DFT results

Task: estimate the rev-vdW-DF2//r²SCAN+rVV10 result for the reaction AlH3(NMe3) → AlH2(NMe3)* + H* (AlH3(NMe3) = trihydrido(trimethylamine)aluminium) at a full inhibitor layer of aniline (bound by aniline → C6H6N* + ½ H2; 5.4 per nm²) on bare copper(111) (1.48 nm² cell) (remark: not checked against measurements; a lower path may exist; from a constrained structure, not a true saddle).
Answer: E_TS relative to the separated reactants 3.51 eV and activation barrier from the adsorbed state 3.82 eV

Task: estimate the ωB97M-V//r²SCAN+rVV10 result for the reaction [C4H10O3Si]H* + Hf(NMe2)4 → [C4H10O3Si]Hf(NMe2)3* + HNMe2 (Hf(NMe2)4 = tetrakis(dimethylamido)hafnium) at a full inhibitor layer of butyltrihydroxysilane (bound by Si(nBu)(OH)3 + OH* → SiC4H11O3* + H2O; 4.2 per nm²) on amorphous HfO2 with 6.7 OH per nm² (1.19 nm² cell) (remark: not checked against measurements; one patch of a glass that a learned potential made; the reference layer relaxed to a lower form).
Answer: E_TS relative to the separated reactants -0.62 eV, activation barrier from the adsorbed state 0.21 eV, final-state energy with products adsorbed, relative to reactants at infinite separation -1.62 eV and reaction energy from the separated reactants to the separated products -1.19 eV

Q: What does optB88-vdW//r²SCAN+rVV10 give for the reaction [C2H6N]* + AlMe3 → Me* + [C2H6N]AlMe2 (AlMe3 = trimethylaluminium) at a full inhibitor layer of bis(dimethylamino)dimethylsilane (bound by SiMe2(NMe2)2 → SiC4H12N* + C2H6N*; 1.3 per nm²) on bare tungsten(110) (1.48 nm² cell) (remark: not checked against measurements; from a constrained structure, not a true saddle; the top may be a constrained point on the way into the layer)?
A: The E_TS relative to the separated reactants is -0.11 eV.

Task: estimate the optB88-vdW//r²SCAN+rVV10 result for the reaction RuO4 → RuO4* (between the inhibitors) at a full inhibitor layer of 1-hexyne (bound by BuCCH → C6H9* + ½ H2; 6.3 per nm²), less one molecule per cell, on bare Ru(0001) (1.57 nm² cell) (remark: not checked against measurements; the top may be a constrained point on the way into the layer).
Answer: E_TS relative to the separated reactants -0.63 eV